r2SCAN+rVV10 run on MnTaO2N [Cc] finished: density = 8.20 g/cc, energy relative to competing phases = 62 meV per atom, cohesive energy = 6.55 eV atom⁻¹
r2SCAN run on KIr2PtGa4 [P4/mmm] finished: density = 10.04 g/cc, energy relative to competing phases = 168 meV per atom, cohesive energy = 4.36 eV atom⁻¹, DOS at E_F = 0.43 per eV per atom
r2SCAN run on Sr₂GeSiAs₄ [C2/c] finished: density = 4.56 g/cc, energy relative to competing phases = 33 meV per atom, cohesive energy = 3.67 eV atom⁻¹
r2SCAN run on InBrF₂ [C222₁] finished: density = 5.23 g/cc, energy relative to competing phases = 51 meV per atom, cohesive energy = 3.51 eV atom⁻¹
r2SCAN run on ThCo₄B [P6/mmm] finished: density = 10.46 g/cc, energy relative to competing phases = 24 meV per atom, cohesive energy = 5.39 eV atom⁻¹, DOS at E_F = 0.60 per eV per atom
r2SCAN+rVV10 run on Li3AlB6C6 [P-31m] finished: density = 2.37 g/cc, energy relative to competing phases = 41 meV per atom, cohesive energy = 6.06 eV atom⁻¹
r2SCAN run on Pr₃Sm₂Ge₃ [P6₃/mcm] finished: density = 6.91 g/cc, energy relative to competing phases = 15 meV per atom, DOS at E_F = 0.75 per eV per atom
r2SCAN run on Hf₂₆Nb₂Mo₄C₁₉N₁₃ [Pmmm] finished: density = 12.31 g/cc, energy relative to competing phases = 35 meV per atom, cohesive energy = 7.67 eV atom⁻¹, DOS at E_F = 0.23 per eV per atom
r2SCAN run on Mo₂MnC₂ [Cmcm] finished: density = 8.42 g/cc, energy relative to competing phases = 134 meV per atom, cohesive energy = 5.94 eV atom⁻¹, DOS at E_F = 0.48 per eV per atom
r2SCAN run on CdSeS [Pca2₁] finished: density = 5.37 g/cc, energy relative to competing phases = 76 meV per atom, cohesive energy = 2.64 eV atom⁻¹
PBEsol run on Y₃PtC [Cmcm] finished: density = 7.53 g/cc, energy relative to competing phases = 51 meV per atom, DOS at E_F = 1.09 per eV per atom
r2SCAN run on Rh₂TiIn [I4/mmm] finished: density = 9.89 g/cc, energy relative to competing phases = -45 meV per atom, cohesive energy = 5.26 eV atom⁻¹, DOS at E_F = 0.31 per eV per atom
r2SCAN run on KCaBiF₆ [Cmcm] finished: density = 4.87 g/cc, cohesive energy = 4.41 eV atom⁻¹
r2SCAN+rVV10 run on TaNbO₅ [Pmc2₁] finished: density = 6.86 g/cc, energy relative to competing phases = 33 meV per atom, cohesive energy = 7.19 eV atom⁻¹
r2SCAN run on Sc₃TiC₂ [Pmma] finished: density = 3.47 g/cc, energy relative to competing phases = 50 meV per atom, cohesive energy = 5.92 eV atom⁻¹, DOS at E_F = 0.49 per eV per atom
r2SCAN run on TaFeB [P6̄2m] finished: density = 12.49 g/cc, energy relative to competing phases = 32 meV per atom, cohesive energy = 6.84 eV atom⁻¹, DOS at E_F = 0.39 per eV per atom
r2SCAN+rVV10 run on UO₂(SO₄) [P2₁/c] finished: density = 5.13 g/cc, energy relative to competing phases = -74 meV per atom, cohesive energy = 5.65 eV atom⁻¹ [observed: UO2(SO4) (phase not stated): density 5.24 g/cm³]
r2SCAN+rVV10 run on KAlTeSe [C2/c] finished: density = 3.61 g/cc, cohesive energy = 3.56 eV atom⁻¹
r2SCAN run on K₃NaIr₈Zn₄Ge₈ [P4mm] finished: density = 8.81 g/cc, energy relative to competing phases = 28 meV per atom, cohesive energy = 4.39 eV atom⁻¹, DOS at E_F = 0.32 per eV per atom
r2SCAN+rVV10 run on Sr₈Zn₄Ta₃SbO₂₀F₄ [P1] finished: density = 6.51 g/cc, energy relative to competing phases = 58 meV per atom, cohesive energy = 5.71 eV atom⁻¹
r2SCAN run on Co₁₈Ni₁₄IrCu₈Au₂ [R3̄m] finished: density = 10.24 g/cc, energy relative to competing phases = 64 meV per atom, cohesive energy = 4.50 eV atom⁻¹, DOS at E_F = 0.70 per eV per atom
r2SCAN+U run on MgV₂O₄ [I4₁/a] finished: density = 4.22 g/cc, energy relative to competing phases = -33 meV per atom [observed: MgV2O4 (magnesiocoulsonite, spinel, Fd-3m): density 4.31 g/cm³ (natural mineral)]
r2SCAN run on LiAgZnSiO₄ [I4̄] finished: density = 4.94 g/cc, energy relative to competing phases = 27 meV per atom, cohesive energy = 4.75 eV atom⁻¹
r2SCAN run on Ti₂SiC MAX phase finished: density = 4.36 g/cc, energy relative to competing phases = 35 meV per atom, DOS at E_F = 0.37 per eV per atom